PbOCl₂ → PbOCl + Cl (gas phase); B2GP-PLYP-D3(BJ)//ωB97X-D3(BJ) (remark: not checked against measurements); ΔE_diss(0 K): 1.65 eV
a single Mo adatom at a close-packed step, with Cu in every second site of its edge, of Mo(110); transition-state theory on r2SCAN+rVV10 (remark: this method missed its lab check on barriers; the adatom is metastable, as it's lower once it enters or rearranges the surface; the slab's magnetism may be an artefact; the added element's arrangement is assumed; the prefactor is assumed, and may be tenfold off); single-path rate of adatom descent at the step via atomic exchange at 25 °C: 8.5e+07 s⁻¹; single-path rate of adatom descent at the step via atomic exchange at 100 °C: 6.4e+08 s⁻¹; single-path rate of adatom descent at the step via atomic exchange at 250 °C: 6.4e+09 s⁻¹; single-path rate of adatom descent at the step via atomic exchange at 400 °C: 2.3e+10 s⁻¹
HfHF₃ → HfF₃ + H (gas phase); ωB97M-V//ωB97X-D3(BJ) (remark: not checked against measurements); ΔE_diss(0 K): 3.45 eV
calcium-doped ZrO₂ in the polar Pca2_1 phase, Ca on 3.12% of cation sites with compensating V_O on 1.56% of O sites, (111) film, 0% biaxial strain, Zr₃₁CaO₆₃ SQS cell, homogeneous polarization switching via Pbcm with O crossing the cation planes; DFT-LDA (remark: the same calculation in r2SCAN+rVV10 missed its lab check; real films switch at far lower fields); Ec (intrinsic, max. path slope, forward): 17.3 MV/cm; intrinsic Ec from the steepest slope of the path (backward): 15.4 MV/cm